## SiO2 on Si(001) (model 2), regular Si-Si bond with added Cl (charge +1; 1.5 Å into the Si from the interface; nearest its centre are Si at 0.9 Å, Cl at 2.0 Å and Si at 2.0 Å) in a stack
PBEsol on HSE06 geometries results
remark: atoms' shifts narrowly missed their lab check; one small model of the interface; the named bond stays whole, and another breaks
initial-state O 1s binding energy shift due to the defect, for a single atom 4.0 Å from the defect centre: 0.42 eV
initial-state O 1s binding energy shift due to the defect, for a single atom 4.3 Å from the defect centre: 0.47 eV
initial-state Si 2p binding energy shift due to the defect, for a single atom 4.5 Å from the defect centre: 0.32 eV
initial-state Si 2p binding energy shift due to the defect, for a single atom 4.8 Å from the defect centre: 0.29 eV
initial-state ΔBE(O 1s) due to the defect (avg. of 2 atoms, 5.0 Å from defect center): 0.30 eV
initial-state Si 2p binding energy shift due to the defect, for a single atom 5.1 Å from the defect centre: 0.22 eV